First-principles data

Cs<sub>2</sub>Mg<sub>5</sub>Pb<sub>3</sub> (#139) by r2SCAN → volume per atom 32.7 Å³ per atom
Fr<sub>2</sub>KSbBr<sub>6</sub> (#225) by HSE06 → calculated band-gap energy 3.60 eV
BaGa<sub>2</sub>Al<sub>2</sub> (#129) by r2SCAN (remark: metallic, and in good metals electrons carry most of the heat) → bulk modulus divided by modulus of rigidity 1.46, longitudinal wave velocity 4.68 km s⁻¹, transverse sound velocity 2.80 km s⁻¹, Debye sound velocity v<sub>D</sub> 3.10 km s⁻¹, Debye temperature θ<sub>D</sub> 326 K, κ<sub>min</sub> 0.71 W/mK
NaYGeO4 (Pnma) by HSE06 → calculated direct band gap 5.70 eV, calculated E<sub>g</sub> (with SOC) 5.54 eV
Ta<sub>3</sub>NbGa<sub>2</sub>B<sub>2</sub> (#156) by r2SCAN → closest Ta–B contact distance 2.22 Å, closest Nb–B contact distance 2.23 Å, closest Ta–Ga contact distance 2.81 Å, closest Nb–Ga contact distance 2.82 Å
Sr<sub>4</sub>Tc<sub>3</sub>O<sub>10</sub> (#139) by r2SCAN → volume per atom 13.1 Å³ per atom
CePaCo<sub>2</sub>P<sub>2</sub> (#164) by r2SCAN → average Bader volume of Ce 19.1 Å^3, average Bader volume of Pa 19.2 Å^3, average Bader volume of Co 13.5 Å^3, average Bader volume of P 18.2 Å^3
SrCuAuSn<sub>2</sub> (#119) by r2SCAN → Sn 5p electron count per atom (filled states) 3.3, centroid of the occupied Sn 5p PDOS (E<sub>F</sub> = 0) -2.82 eV
V<sub>3</sub>AuC<sub>2</sub> (#194) by r2SCAN → hyperbolic bandwidth 0.00 eV, average interband ε₂ between 800 and 2500 nm 46
GaNb4Te6Se2 (Imm2) by r²SCAN+rVV10 → spin splitting between the valence band edges 0.19 eV, opposite-spin conduction band edge above the CBM 0.10 eV
SrLa<sub>2</sub>InO (#123) by r²SCAN+rVV10 → bulk elastic modulus 63 GPa
LaAcNi<sub>2</sub>Sb<sub>2</sub> (#164) by r2SCAN → closest Ni–Sb contact distance 2.56 Å, closest La–Sb contact distance 3.31 Å, closest Ac–Ni contact distance 3.40 Å
C14H10O6U (C2/m) by r²SCAN+rVV10 → closest H–C contact distance 1.08 Å, closest C–O contact distance 1.27 Å, nearest-neighbour C–C distance 1.39 Å, closest U–O contact distance 1.78 Å
CuAuSn<sub>2</sub>Se<sub>4</sub> (#42) by r²SCAN+rVV10 (remark: metallic, and in good metals electrons carry most of the heat) → bulk modulus divided by modulus of rigidity 3.07, longitudinal wave velocity 2.72 km s⁻¹, transverse sound velocity 1.30 km s⁻¹, Debye sound velocity v<sub>D</sub> 1.46 km s⁻¹, Debye temperature θ<sub>D</sub> 150 K, κ<sub>min</sub> 0.35 W/mK
NbFeGa (#74) by r2SCAN → absorptive part of the interband relative permittivity at 3 eV 17, absorptive part of the interband relative permittivity at 5 eV 9.5
Li<sub>3</sub>MnV<sub>2</sub>Se<sub>6</sub> (#12) by r2SCAN → Mn 3d electron count per atom (filled states) 5.3, centroid of the occupied Mn 3d PDOS (E<sub>F</sub> = 0) -3.38 eV, V 3d electron count per atom (filled states) 3.7, centroid of the occupied V 3d PDOS (E<sub>F</sub> = 0) -1.93 eV, Se 4p electron count per atom (filled states) 4.9, centroid of the occupied Se 4p PDOS (E<sub>F</sub> = 0) -3.11 eV
IrSe<sub>2</sub>F (#12) by r2SCAN → calculated smallest direct gap including spin–orbit coupling (SOC) 0.87 eV
Na3LuSi2O7 (P63/m) by r2SCAN → O 2p electron count per atom (filled states) 5.2, band center ε_2p − E<sub>VBM</sub> of occupied O states -2.08 eV
AuV<sub>2</sub>O<sub>6</sub> (#72) by r²SCAN+U → formation enthalpy -1.72 eV atom⁻¹
CaGd<sub>2</sub>O<sub>4</sub> (#63) by r2SCAN → largest sphere-integrated spin magnetic moment 6.83 μB, energy of the lowest competing magnetic order relative to the lowest altermagnetic order -2.9 meV per magnetic atom
LiBaInO<sub>3</sub> (#11) by r2SCAN → band gap E<sub>g</sub> neglecting spin-orbit coupling (r2SCAN) 3.38 eV
Mg3Ru5P4 (Pm) by r2SCAN → absorptive part of the interband relative permittivity at 3 eV 16, absorptive part of the interband relative permittivity at 5 eV 9.0
K<sub>2</sub>ZnSi<sub>2</sub>O<sub>6</sub> (#20) by r²SCAN + spin-orbit coupling → spin-orbit-induced spin splitting in the valence band 0.00 meV, CB spin splitting 0.00 meV
HfZrCS (#164) by r2SCAN → average Bader volume of Hf 12.3 Å^3, average Bader volume of Zr 12.7 Å^3, average Bader volume of C 14.7 Å^3, average Bader volume of S 21.1 Å^3
YNiAs (#194) by HSE06 → calculated band-gap energy 0.00 eV
FeAgZn<sub>6</sub> (#123) by r2SCAN → average Bader volume of Fe 13.1 Å^3, average Bader volume of Ag 17.4 Å^3, average Bader volume of Zn 13.5 Å^3
PaRuV<sub>2</sub>O<sub>8</sub> (#65) by HSE06 → calculated direct band gap 1.60 eV
BaPa<sub>2</sub>O<sub>6</sub> (#164) by r2SCAN → Ba 5p electron count per atom (filled states) 5.9, band center ε_5p − E<sub>VBM</sub> of occupied Ba states -9.69 eV, Pa 6d electron count per atom (filled states) 1.5, band center ε_6d − E<sub>VBM</sub> of occupied Pa states -2.89 eV, Pa 5f electron count per atom (filled states) 1.5, band center ε_5f − E<sub>VBM</sub> of occupied Pa states -1.39 eV
Ni3RuGa4 (P4/mmm) by r2SCAN (remark: metallic, and in good metals electrons carry most of the heat) → bulk modulus divided by modulus of rigidity 2.61, longitudinal wave velocity 5.49 km s⁻¹, transverse sound velocity 2.77 km s⁻¹, Debye sound velocity v<sub>D</sub> 3.10 km s⁻¹, Debye temperature θ<sub>D</sub> 399 K, κ<sub>min</sub> 1.1 W/mK
HgCl<sub>2</sub> (#62) by r²SCAN+rVV10 shifted to the HSE06 gap → zero-frequency electronic refractive index 1.95, high-frequency dielectric constant ε<sub>∞</sub> 3.80, RI at 589 nm 2.00, long-wavelength refractive-index anisotropy 0.261, double refraction for 589 nm light 0.288, V<sub>d</sub> 28; vs observed: refractive index = 1.859 (orthorhombic, at 589 nm)
Ca<sub>2</sub>YPaN<sub>4</sub> (#10) by r2SCAN → average QTAIM charge of Ca 1.46 e, average QTAIM charge of Y 1.99 e, average QTAIM charge of Pa 2.46 e, average QTAIM charge of N -1.84 e
VW<sub>2</sub>Se<sub>2</sub>S<sub>4</sub> (#156) by r²SCAN+rVV10 shifted to the HSE06 gap → calculated E<sub>onset</sub> − E<sub>g</sub> 0.69 eV, threshold energy for direct absorption of 10 per micrometer 1.39 eV, direct-transition absorption coefficient α(589 nm) 9.8 per μm, ideal solar cell efficiency for a 0.5 μm thick absorber with direct absorption only 12.5 %